Computed values

In2PBi (I-42d) by LDA (remark: without LO-TO splitting) -> highest zone-center phonon frequency 310 cm-1
Cu3PSe4 (P-43m), -1% biaxial strain in the (001) plane by SevenNet-l3i5 (machine-learned potential) (remark: without LO-TO splitting) -> highest zone-center phonon frequency 275 cm-1
monoclinic Ga4NP2As (Cm), biaxially strained by +2.4% in the (001) plane by SevenNet-0 (machine-learned potential) (remark: without LO-TO splitting) -> highest zone-center phonon frequency 370 cm-1
orthorhombic Au3In (Pmmn), at 6 GPa by GGA-PBEsol (remark: without LO-TO splitting) -> highest zone-center phonon frequency 173 cm-1
tetragonal Na3Cd2Cl7 (I4/mmm) by r²SCAN (remark: without LO-TO splitting) -> highest zone-center phonon frequency 285 cm-1
tetragonal Hf2ZrInC (P4/mmm) by PET-OMat-S (machine-learned potential) (remark: without LO-TO splitting) -> highest zone-center phonon frequency 568 cm-1
trigonal Hf2CN4 (P-3m1) by GGA-PBEsol (remark: without LO-TO splitting) -> highest zone-center phonon frequency 2122 cm-1
monoclinic Y6C3Se2S (C2/m) by GGA-PBEsol (remark: without LO-TO splitting) -> highest zone-center phonon frequency 455 cm-1
orthorhombic WPt (Pmma) by GGA-PBEsol (remark: without LO-TO splitting) -> highest zone-center phonon frequency 186 cm-1
ScZnIn (F-43m) by HSE12s (remark: without LO-TO splitting) -> highest zone-center phonon frequency 223 cm-1
trigonal In4NAs3 (P3m1) by r²SCAN (remark: without LO-TO splitting) -> highest zone-center phonon frequency 501 cm-1
cubic Ra2ZnSO6 (Fm-3m) by HISS (remark: without LO-TO splitting) -> highest zone-center phonon frequency 718 cm-1
rhombohedral BaLa2Ru (R3m) by HSE06 (remark: without LO-TO splitting) -> highest zone-center phonon frequency 136 cm-1
CuAu2AgIn (P3m1) by GGA-PBEsol (remark: without LO-TO splitting) -> highest zone-center phonon frequency 189 cm-1
tetragonal InAl2N3 (I-4m2) by GGA-PBEsol (remark: without LO-TO splitting) -> highest zone-center phonon frequency 714 cm-1
Mg2Pd3Sb (P-3m1), +1.2% biaxial strain in the (0001) plane by r²SCAN (remark: without LO-TO splitting) -> highest zone-center phonon frequency 259 cm-1